DFT results

SiC (polytype 3C, space group F-43m, dopant Se, Si-site dopant occupancy 3.12%, concentration 1.5×10²¹ cm⁻³), without spin-orbit coupling, r2SCAN cell size and shape kept as before doping, periodically spaced neutral dopants, local point group -43m / HSE06 on r2SCAN geometries (remark: not checked against measurements; another form is close in energy, and other methods may prefer it; the mass is rough, as the band is strongly mixed) / v_doped/v_undoped (band velocity at the Fermi surface, supercell folding corrected) 0.84
polar orthorhombic (Pca21) ZrO2 with Sr on 3.12% of the cation sites and W on 3.12% of the cation sites, stress-free, one quasi-random Zr30SrWO64 cell, lowest unconstrained path found for polarization reversal in 32 formula units / r2SCAN+rVV10 (remark: not checked against measurements) / ΔE_sw (switching barrier) 16.6 meV per formula unit
adsorbate-free CuO(111), reaction Cu(Me2amd)* + H(Me2amd)(g) → Cu(Me2amd)2* + H* (on O) (Me2amd = N,N'-dimethylacetamidinate) at a top Cu atom (originally bonded to 3 O), 1.39 nm² supercell / r2SCAN+rVV10 (remark: not checked against measurements; a state may be metastable; crowded by its periodic images; r2SCAN+rVV10 distorts this crystal's cell) / ΔE_uptake of the ligand -0.74 eV
bare bixbyite Y2O3(111), recoil ejection of O from the surface, T = 0 K, cell area A = 1.94 nm², E_recoil = 10.19 eV, outward and ⊥ surface, outermost O bound to 3 substrate Y atoms, single trajectory / r2SCAN molecular dynamics / local magnetic moment in the atomic spheres of the O at 4.94 fs 0.00 μ_B / local magnetic moment in the atomic spheres of the O at 10.41 fs 0.00 μ_B / local magnetic moment in the atomic spheres of the O at 15.8 fs 0.00 μ_B / local magnetic moment in the atomic spheres of the O at 23.86 fs 0.72 μ_B / local magnetic moment in the atomic spheres of the O at 33.86 fs 0.99 μ_B / local magnetic moment in the atomic spheres of the O at 43.33 fs 1.06 μ_B
reaction of TaH(CH3)3Cl with H2 to form TaH2(CH3)3 and HCl in the gas phase / PW6B95-D3(BJ)//ωB97X-D3(BJ) (remark: the same calculation in ωB97M-V missed its lab check on transition metals' reaction enthalpies) / heat of reaction ΔH at 298 K 170.4 kJ/mol
clean Cu(111) surface, one impact of a neutral 25 eV Kr atom, normal impact on a slab at 0 K, aimed 0.1 Å away from the topmost Cu, with a top Cu atom 0.10 Å off the incident axis and another Cu, 2.1 Å deep, 1.36 Å off it, signed depth from the topmost host atom, negative outward / r2SCAN molecular dynamics (remark: one trajectory, not a mean) / depth of the projectile at t = 78 fs -1.17 Å / depth of the projectile at t = 121.3 fs -1.49 Å / depth of the projectile at t = 206.9 fs -2.51 Å / depth of the projectile at t = 331.8 fs -4.14 Å / depth of the projectile at t = 459 fs -5.75 Å / depth of the projectile at t = 542.7 fs -6.72 Å
tetragonal GeO2, technetium on the germanium site (Tc_Ge), total magnetic moment 3 μB for q = 0 and 2 μB for q = -1 / DD-r2SCAN (remark: such barriers missed their lab check, and real ones can be far lower) / E_b,n (classical, CC diagram, q = 0 before capture) 0.00 eV / activation barrier for capture of an electron at charge 0, Marcus model 0.00 eV
reaction Rh(Me-amd)(CO)* → Rh(Me-amd)* + CO* on Si-terminated MnP-type RhSi(011) (axes b < a < c) precovered with 15.2 Si per nm², 1.58 nm² cell, Me-amd: N,N'-dimethylacetamidinate / RPBE//rev-vdW-DF2 (remark: the surface itself rearranges; an adsorbed state may be short-lived; the barrier may be far too high, as the path may not begin at the reactant's lowest pose) / energy barrier for the surface reaction from the adsorbed initial state 0.87 eV